First-principles data

When InAl2NAs2 [Imm2] (-1.5% biaxial strain in the (100) plane) is calculated with hybrid DFT (HSE06), the lowest optical phonon at the zone centre (negative if imaginary) is 103.9 cm⁻¹.

When RuIrW2 [Cmmm, orthorhombic] is calculated with PET-MAD-S 1.6 (machine-learned potential), the lowest optical phonon at the zone centre (negative if imaginary) is 68.85 cm⁻¹.

We ran DFT (LDA) on InB3N4 [P-43m] and found that its bulk modulus is 295 GPa.

When CuSnAl [Ima2, orthorhombic] is calculated with DFT (r2SCAN), the volume is 17.3 Å³/atom.